First-principles data

Al(CH3CH(CH2)CH3)3I/Al-terminated D0₂₃-ZrAl3(110) | rev-vdW-DF2 (remark: an adsorbate has partly split) | shortest I-Al distance (adsorbate I, surface Al): 2.85 Å | longest Al-C bond length in the adsorbate: 2.02 Å | longest C-C bond length in the adsorbate: 1.54 Å | Al-I bond length of the adsorbed species: 3.08 Å